Computed values

Task: estimate the r²SCAN+U result for orthorhombic calcium magnesium cobalt oxide (CaMg14CoO16) (Pmmm).
Answer: highest magnetic moment on any atom 2.55 μ_B, magnetization 0.00 T and lowest energy among non-FM spin configurations, referenced to FM -36 meV per magnetic atom

Q: What does DFT-r2SCAN give for tetragonal Au2CrAl intermetallic (I4/mmm)?
A: The highest magnetic moment on any atom is 3.64 μ_B, the magnetization is 0.00 T, the abs((N_↑ − N_↓)/(N_↑ + N_↓)) at E_F is 0.00 % and the lowest energy among non-FM spin configurations, referenced to FM is -58.8 meV per magnetic atom.

Task: estimate the r²SCAN+U+rVV10 result for trigonal cobalt oxide (Co5O8) (P-3m1) (remark: the magnetic order is undecided).
Answer: highest magnetic moment on any atom 2.44 μ_B and magnetization 0.16 T

Q: What does DFT-r2SCAN give for Sr6Mn2TiGe3O18 (P3m1)?
A: The highest magnetic moment on any atom is 2.43 μ_B and the lowest energy among non-FM spin configurations, referenced to FM is -51 meV per magnetic atom.

Q: What does r²SCAN+U give for monoclinic silver vanadium oxide (AgV2O6) (C2/c)?
A: The highest magnetic moment on any atom is 0.46 μ_B, the magnetization is 0.00 T and the lowest energy among non-FM spin configurations, referenced to FM is -4 meV per magnetic atom.

Task: estimate the r²SCANh result for tetragonal Al7In8AuCu16S32 (P-4) (remark: the magnetic order is undecided).
Answer: highest magnetic moment on any atom 0.21 μ_B and magnetization 0.02 T

Q: What does r²SCAN+rVV10 give for orthorhombic Ba5NiBi2 intermetallic (Pnnm)?
A: The highest magnetic moment on any atom is 0.09 μ_B, the magnetization is 0.00 T and the abs((N_↑ − N_↓)/(N_↑ + N_↓)) at E_F is 0.00 %.

Q: What does DFT-r2SCAN give for Ag11V12O36 (C2) (remark: the magnetic order is undecided)?
A: The highest magnetic moment on any atom is 0.19 μ_B, the magnetization is 0.01 T, the abs((N_↑ − N_↓)/(N_↑ + N_↓)) at E_F is 60 % and the lowest energy among non-FM spin configurations, referenced to FM is 0.0 meV per magnetic atom.